Formula & Symmetry & System & Functional & Remark & Result \\
\hline
aq. reaction producing GeF(OH)3 + SnH4 from HF + Ge(OH)3(SnH3) & - & solutes in molecular (undissociated) form, 1 M in pure water, implicit solvation only & DLPNO-CCSD(T)/CBS//B3LYP-D4 plus ωB97M-V/SMD solvation & checked against only a few measurements; the continuum hydrates HF too weakly & reaction free energy at 25 °C -11.5 kJ mol⁻¹ \\
Pr-doped monoclinic HfO2 (P21/c) with Pr on 12.5% of cation sites and charge-compensating vacancies on 3.12% of O sites & - & relaxed lattice parameters and positions (zero stress), one Hf28Pr4O62 SQS, no configurational averaging & LDA & not checked against measurements & pseudocubic lattice parameter, shortest axis 5.122 Å; intermediate edge length of the pseudocubic cell 5.184 Å; max(apc, bpc, cpc) 5.263 Å \\
Ag on free-standing 1L h-BN with an H-passivated single-ring hexavacancy, one H on each of its 6 edge atoms & - & adatom at its binding site & r²SCAN+rVV10 & - & Bader charge of Ag 0.04 e; μ_Ag (Hirshfeld) 0.77 μ_B; net spin moment 1 μ_B; r_min(Ag–B) 2.64 Å \\
nonpolar orthorhombic Pbcn Hf0.5Zr0.5O2 co-doped with 12.5% Nb on the cation sublattice and 6.25% N on the anion sublattice & - & relaxed lattice parameters and positions (zero stress), one Hf14Zr14Nb4O60N4 SQS, no configurational averaging & r²SCAN+rVV10 & - & crystal volume per cation-sublattice site 36.40 Å³ \\
methyl-terminated amorphous SiO2 with residual OH (2.8 Si-CH3 and 1.4 OH per nm²), a model of SiOCH & - & reaction O-H* + RuCpEt(CO)2 → O-RuEt(CO)2* + CpH (RuCpEt(CO)2 = dicarbonyl(cyclopentadienyl)(ethyl)ruthenium) at a full inhibitor layer of (dimethylamino)trimethylsilane (bound by SiMe3(NMe2) + H* → SiC3H9* + C2H7N; 0.7 per nm²), 1.45 nm² slab cell, gas phase at 10 Pa & transition-state theory on rev-vdW-DF2//r²SCAN+rVV10 & not checked against measurements; one patch of a glass that a learned potential made; the slab may have a lower form; with estimated vibrations & activation energy of the reaction from the adsorbed state, from the local Arrhenius slope at 250 °C 1.55 eV; log10 of the first-order rate constant for reaction of the adsorbed species, in s⁻¹, at 250 °C -2.5; log10 of the back-reaction rate constant in s⁻¹ at 250 °C 10.2; activation energy from the local Arrhenius slope for gaseous product desorption at 250 °C 0.70 eV; log10 of the rate coefficient for desorption of the gaseous product in s⁻¹ at 250 °C 10.7; log10 of the reaction probability per surface collision at 250 °C -16.2 \\
orthorhombic Rh3La2Si5 & Ibam & structure optimized with r2SCAN, axes chosen so that b > a > c & LAK & - & Fermi velocity averaged over the Fermi surface 3.46 ×10⁵ m/s \\
amorphous InGaZnO4 & - & O atom (neighbours In at 2.05 Å (which has 5 O), In at 2.09 Å (6 O), In at 2.16 Å (6 O); 2.6 Å from the defect) at interstitial H (charge -1; as H on metal; nearest metals In at 1.7 Å, Ga at 2.4 Å, In at 2.6 Å, In at 3.1 Å and In at 3.2 Å) & LAK on r²SCAN geometries & such values missed their lab check; a learned potential made the glass; usually not the lowest form at this charge & ¹⁷O QCC (C_Q) 4.03 MHz; EFG asymmetry parameter η 0.28 \\
Mn on the Sc sublattice at the Σ5 (310)[001] symmetric tilt GB of Cu3Au-type Al3Sc & - & most energetically favourable site, 1 impurity atom per 1.06 nm² & r2SCAN & - & smallest Mn-Al spacing around the Mn solute 2.76 Å; smallest Mn-Sc spacing around the Mn solute 3.45 Å; on-site moment of the Mn solute by Hirshfeld population analysis 3.52 μ_B; volume of the Voronoi polyhedron around the Mn solute 17.0 Å³ \\